We ran r2SCAN+rVV10, at 0 K, by one route on RbBiFe2O5 in Cmc2_1 and found that its Psp is 34.8 μC/cm2.